* hydroxylated (101) surface of α-cristobalite SiO₂, 4.9 OH nm⁻², all single silanols, reaction O-WF5* + H2O2 → O-WF4(OOH)* + HF (co-reactant's ligand exchange; following O-H* + WF6 → O-WF5* + HF; the grafted W is bonded to one O of the surface), surface cell area 1.63 nm²: r²SCAN+rVV10 ZPE correction to the activation barrier, relative to the adsorbed state -0.06 eV, zero-point vibrational energy (ZPVE) correction to the TS energy, relative to the separated reactants 0.02 eV, zero-point vibrational energy (ZPVE) correction to the adsorption energy of the reactant before it reacts 0.08 eV, zero-point vibrational energy (ZPVE) correction to the reaction energy between separated reactants and separated products -0.04 eV